Simulation summary

1. monoclinic HfO2 in P21/c, Lu on Hf's site next to Sr on Hf's site: hybrid DFT (HSE06) (remark: the host may rearrange around Lu_Hf–Sr_Hf(0); the host may rearrange around Sr_Hf(0)) pair binding energy (neutral pair from neutral constituents, positive if bound) 0.90 eV
2. Zn4TeSe3 in P-43m, interstitial Te: r2SCAN+rVV10 with HSE06 band edges number of unpaired electrons in the +2 charge state 0.00, number of unpaired electrons in the +1 charge state 1, number of unpaired electrons in the 0 charge state 0.00
3. CdPtGeO5 in C2/c, Pt on Cd's site, in equilibrium with the phases into which the crystal would decompose: r2SCAN with HSE06 band edges (remark: further charges may be stable) defect formation energy of the +1 charge state for E<sub>F</sub> at the valence band edge 2.59 eV, defect formation energy of the 0 charge state for E<sub>F</sub> at the valence band edge 2.43 eV, defect formation energy of the -1 charge state for E<sub>F</sub> at the valence band edge 4.25 eV
4. triclinic K<sub>2</sub>CdSbS<sub>4</sub>H in P-1: r2SCAN+rVV10 E<sub>hull</sub> 0.0 meV atom⁻¹, cohesive energy per atom 3.17 eV per atom, density 3.20 g/cm^3, energy of formation including the spin-orbit interaction -0.875 eV per atom